FeAl [Pm-3m]
functional: PBEsol+DMFT
largest paramagnetic-state d-shell local moment at long times: 0.559 Bohr magnetons
largest unscreened (instantaneous) d-shell local moment: 1.721 Bohr magnetons

Hf2SnS6, freestanding sheet
functional: hybrid DFT (HSE06)
cell length a: 6.337 angstrom
z_max − z_min of the atomic positions: 2.889 angstrom

rhombohedral SrCaNI [R-3m], (11-20) slab, 9.6 Å film
functional: DFT (r2SCAN)
VBM depth below vacuum: 3.32 eV

monoclinic Cs2CaZn2Se4 [C2/m]
functional: PET-OMAD-S+D3(BJ) (machine-learned potential)
Debye temperature from elastic constants: 207.1 K

tetragonal CdTe [I4/m]
functional: optB88-vdW
computed energy band gap: 0.87 eV
experiment: CdTe (cubic, F-43m): band gap = 1.45 eV

LiLa2FeO6 [R-3], Ag substituting for Fe, 1 in 4
functional: DFT (PBEsol)
remark: not the ground state
net μ_spin per cell: 9 Bohr magnetons
largest on-site spin moment: 2.229 Bohr magnetons

monoclinic InAu5Sb2 [P21/m], Pb incorporated on the In sublattice, 1 in 4
functional: PET-OMAD-S (machine-learned potential)
energy of substitution: 0.03 eV

tetragonal NbIr [P4/mmm], Re incorporated on the Ir sublattice, 1 in 16
functional: DFT (PBEsol)
energy of substitution: 1.60 eV